Computed values

Crystal & Case & Method & Remark & log10 of net reaction events per site per second at 150 °C, disregarding competing reactions & log10 of net reaction events per site per second at 250 °C, disregarding competing reactions & log10 of net reaction events per site per second at 350 °C, disregarding competing reactions \\
\hline
methylated a-SiO$_{2}$ (SiOCH model) with 2.8 Si-CH$_{3}$ and 1.4 OH per nm² & reaction [CO2]H* + RuO4 → [CO2]ORuO2(OH)* at a full inhibitor layer of HCOOH (bound by HCOOH + OH* → CHO2* + H2O; 1.4 per nm²), less one molecule per cell,, 1.45 nm² cell, gas at 10 Pa & transition-state theory on ωB97M-V//r2SCAN+rVV10 & not checked against measurements; one patch of a glass that a learned potential made; the slab may have a lower form; with estimated vibrations & -6.7 & -5.3 & -4.3 \\
a-Si$_{3}$N$_{4}$ with 4.3 NH$_{2}$/nm² and 4.3 NH/nm² & reaction [C2H4S2]H* + HfCl4 → [C2H4S2]HfCl3* + HCl at a full inhibitor layer of 1,2-ethanedithiol (bound by ethanedithiol + NH2* → C2H5S2* + NH3; 3.4 per nm²), 1.16 nm² cell, gas at 10 Pa & transition-state theory on ωB97M-V//r2SCAN+rVV10 & not checked against measurements; its edge-sharing tetrahedra may be unusually reactive; one patch of a glass that a learned potential made; the reference layer relaxed to a lower form; the slab has a lower form; with estimated vibrations & -0.9 & 0.3 & 0.2 \\
clean (100)-oriented TiN surface & reaction [C5H7O2]* + Ru(chd)(CO)3 → [C5H7O2]Ru(chd)(CO)2* + CO (Ru(chd)(CO)3 = tricarbonyl(1,3-cyclohexadiene)ruthenium) at a full inhibitor layer of acetylacetone (enol) (bound by Hacac → C5H7O2* + ½ H2; 3.4 per nm²), less one molecule per cell,, 1.78 nm² cell, gas at 10 Pa & transition-state theory on optB88-vdW//r2SCAN+rVV10 & not checked against measurements; from a constrained structure, not a true saddle; its electronic state is in doubt; the final products' energy is unknown; with estimated vibrations & -23.2 & -19.2 & -16.4 \\
bare W(110) & reaction [S]* + HfCl4 → Cl* + [S]HfCl3* at a full inhibitor layer of 1,2-ethanedithiol (bound by ethanedithiol → C2H4* + 2 S* + H2; 2.0 per nm²), 1.48 nm² cell, gas at 10 Pa & transition-state theory on r2SCAN+rVV10 & not checked against measurements; the product can fall back, so it assumes a further step that takes 1 s; with estimated vibrations & -1.1 & -3.5 & -5.2 \\